formula  space group  case  functional  remark  result
tetragonal ordered YSb0.5As0.5  P4/mmm  -  r2SCAN  -  transverse acoustic velocity vT in polycrystalline form 2.881 km/s; Debye temperature from elastic constants 315.2 K
trigonal Bi4As2Se3  P-3m1  under uniaxial strain of -3% in the [1-100] direction, other dimensions fixed  SevenNet-l3i5+D3(BJ) (machine-learned potential)  -  strain-induced change in total energy 6.922 meV/atom; longitudinal stress in uniaxial tension (+) or compression (−) -2.821 GPa
tetragonal Sc4Bi3SbSe4  I4mm  -  r2SCAN  -  formation energy -1.19 eV/atom
orthorhombic Ba2NiSi3  Pmm2  -  SevenNet-l3i5 (machine-learned potential)  without LO-TO splitting  ω_max(Γ) 315 cm-1
trigonal ordered Hg0.25Zn0.75S0.25Te0.75  P3m1  -  Stillinger-Weber (force field)  without LO-TO splitting  ω_max(Γ) 398 cm-1
orthorhombic VAl2  Cmmm  lattice fixed to that of TiAl2  r2SCAN  -  bulk resistivity at room temperature 37.4 uOhm cm
B1 MgTe  -  -  PBEsol  -  directionally averaged lattice thermal conductivity κL at 300 K 5.643 W/(m K); directionally averaged lattice thermal conductivity at 300 K without isotope scattering 5.763 W/(m K)
monoclinic GaAl2B2N5  Cm  -  LDA  doubtful  orientationally averaged effective hole mass (harmonic average) 0.838 m_e
tetragonal BeLiVO4  I-4  -  LDA  -  static relative permittivity 7.3
orthorhombic Ba3SSe2  Immm  -  r2SCAN  -  ρ_calc 4.691 g cm⁻³; average distance from each atom to its closest neighbor 3.262 Å; a-axis length 4.644 Å; unit cell dimension b 6.580 Å; c lattice constant 13.95 Å; average nearest-neighbor distance at the 6-coordinate Ba site 3.287 Å
3R-GaSe  -  uniaxial [11-20] strain of -0.8%  BEEF-vdW  -  strain-induced change in total energy 0.411 meV/atom; longitudinal stress in uniaxial tension (+) or compression (−) -0.582 GPa
monoclinic InB3N4  Cm  biaxial ε∥ = +0.5%, (001) plane  r2SCAN  -  mean atomic volume 8.7 Å^3/atom